First-principles data

When In$_{4}$BP$_{4}$Sb (No. 44) is calculated with GAM, the min. optical phonon freq. at Γ (imag. as negative) is -171.6 cm^-1.